Simulation summary

| formula | symmetry | system | theory | result |
|---|---|---|---|---|
| ferroelectric LiTaO3 | R3c | Se on O's site | r2SCAN | Bader charge of the Se atom (defect charge +4) 0.96 e; Bader charge of the Se atom (defect charge +2) -0.06 e; Bader charge of the Se atom (defect charge 0) -1.02 e |
| clean AlAs (110) | - | neutral Se atom on As's site, 1.36 nm² cell | r2SCAN+rVV10 | Bader charge of the Se atom (in the top atomic layer) -1.56 e; Bader charge of the Se atom (in the second atomic layer) -1.63 e; Bader charge of the Se atom (in the third atomic layer) -1.61 e; Bader charge of the Se atom (in the fourth atomic layer) -1.60 e; Bader charge of the Se atom (in the sixth atomic layer) -1.60 e |